First-principles data

HSE12 run on (10-10)-oriented trigonal Ca2PbBr6 surface in P-31m, 12.6 Å film finished: calculated direct gap E_g,dir = 4.946 eV